Computed values

[HSE06 on r2SCAN+rVV10 geometries] rock-salt MgO with 1 Be for Mg in 16 formula units, (111) film at 0% biaxial strain, space group R3m (remark: not checked against measurements): calculated band gap = 6.52 eV